First-principles data

DFT (r2SCAN) gives SrCuF5 (space group #15) a largest altermagnetic splitting of 0.11 eV, a mean altermagnetic splitting of 0.023 eV and a lead of the best altermagnetic order over the best other of 0.1 meV per magnetic atom.

r2SCAN+U predicts that NiSnF4 (space group #43) has a largest altermagnetic splitting of 0.16 eV, a mean altermagnetic splitting of 0.041 eV and a lead of the best altermagnetic order over the best other of 8.3 meV per magnetic atom.

DFT (r2SCAN) gives blossite (Cu2V2O7) a largest altermagnetic splitting of 0.11 eV, a mean altermagnetic splitting of 0.015 eV and a lead of the best altermagnetic order over the best other of 2.2 meV per magnetic atom.